With PBEsol, we obtain for the (112̄0) surface plane of TaSiC₂ (space group No. 160) (d_slab = 9.6 Å) a surface energy γ of 2.06 J/m².